DFT results

Ba3Pd3In8 [No. 71] / r2SCAN / plasma frequency: 2.74 eV / Fermi velocity v_F (rms): 5.26 ×10⁵ m/s / electrical resistivity times electron MFP: 36.7 ×10⁻¹⁶ Ω m² / minimum plasma energy ħω_p: 2.44 eV / maximum plasma energy ħω_p: 3.15 eV / resistivity scaling figure of merit ρλ for the best axis: 24.4 ×10⁻¹⁶ Ω m²
La2Cu7Al [No. 115] / r2SCAN / plasma frequency: 4.50 eV / Fermi velocity v_F (rms): 5.23 ×10⁵ m/s / electrical resistivity times electron MFP: 13.4 ×10⁻¹⁶ Ω m² / minimum plasma energy ħω_p: 3.18 eV / maximum plasma energy ħω_p: 5.04 eV / resistivity scaling figure of merit ρλ for the best axis: 10.6 ×10⁻¹⁶ Ω m²
ordered Hf2.5Ti0.5Ru2 [No. 123] / r2SCAN / plasma frequency: 3.10 eV / Fermi velocity v_F (rms): 3.59 ×10⁵ m/s / electrical resistivity times electron MFP: 21.8 ×10⁻¹⁶ Ω m² / minimum plasma energy ħω_p: 2.54 eV / maximum plasma energy ħω_p: 3.35 eV / resistivity scaling figure of merit ρλ for the best axis: 18.5 ×10⁻¹⁶ Ω m²
Ag3ZnIn2 [No. 15] / r2SCAN / plasma frequency: 5.88 eV / Fermi velocity v_F (rms): 9.82 ×10⁵ m/s / electrical resistivity times electron MFP: 14.9 ×10⁻¹⁶ Ω m² / minimum plasma energy ħω_p: 5.46 eV / maximum plasma energy ħω_p: 6.17 eV / resistivity scaling figure of merit ρλ for the best axis: 13.9 ×10⁻¹⁶ Ω m²
MAX-phase V2GeC / r2SCAN / plasma frequency: 4.21 eV / Fermi velocity v_F (rms): 3.54 ×10⁵ m/s / electrical resistivity times electron MFP: 11.5 ×10⁻¹⁶ Ω m² / minimum plasma energy ħω_p: 4.19 eV / maximum plasma energy ħω_p: 4.26 eV / resistivity scaling figure of merit ρλ for the best axis: 10.8 ×10⁻¹⁶ Ω m²
Ba4Bi5As2 [No. 10] / r²SCAN+rVV10 / plasma frequency: 3.69 eV / Fermi velocity v_F (rms): 6.93 ×10⁵ m/s / electrical resistivity times electron MFP: 27.8 ×10⁻¹⁶ Ω m² / minimum plasma energy ħω_p: 2.58 eV / maximum plasma energy ħω_p: 5.01 eV / resistivity scaling figure of merit ρλ for the best axis: 17.9 ×10⁻¹⁶ Ω m²
PtGe [No. 12] / r2SCAN / plasma frequency: 5.67 eV / Fermi velocity v_F (rms): 8.70 ×10⁵ m/s / electrical resistivity times electron MFP: 13.9 ×10⁻¹⁶ Ω m² / minimum plasma energy ħω_p: 5.35 eV / maximum plasma energy ħω_p: 5.86 eV / resistivity scaling figure of merit ρλ for the best axis: 13.0 ×10⁻¹⁶ Ω m²
YSc5Mg6 [No. 71] / r2SCAN / plasma frequency: 3.67 eV / Fermi velocity v_F (rms): 3.17 ×10⁵ m/s / electrical resistivity times electron MFP: 13.1 ×10⁻¹⁶ Ω m² / minimum plasma energy ħω_p: 3.60 eV / maximum plasma energy ħω_p: 3.72 eV / resistivity scaling figure of merit ρλ for the best axis: 12.7 ×10⁻¹⁶ Ω m²